Computed values

crystal & space group & method & B$_{0}$ [GPa] & expt. \\
\hline
Al$_{4}$PAs$_{3}$ & Pmm2, no. 25 & PET-MAD-S 1.6 (machine-learned potential) & 70 & - \\
Fe-Co-Ni compound FeCo$_{3}$Ni$_{2}$ & P3m1, no. 156 & PET-OMat-S (machine-learned potential) & 145 & - \\
ScGa$_{4}$AlN$_{6}$ (scandium gallium aluminum nitride) & Cm, no. 8 & DFT (PBE) & 168 & - \\
rock-salt lead telluride & - & PET-OMAD-S (machine-learned potential) & 40 & bulk modulus = 39.8 GPa \\
B2 RhAl & Pm-3m & MACE-MPA-0 (machine-learned potential) & 204 & - \\
Mg$_{4}$S$_{2}$SeTe & P3m1, no. 156 & DFT (PBE) & 46 & - \\
MgHg$_{2}$ZnSe$_{4}$ (magnesium mercury zinc selenide) & Pmm2, no. 25 & MACE-MPA-0 (machine-learned potential) & 44 & - \\
Al$_{6}$N$_{5}$P & Cm, no. 8 & SevenNet-0 (machine-learned potential) & 152 & - \\